Computed values

BaCdSe2O8 [P-1]
functional: PBEsol
volume: 14.5 Å³/atom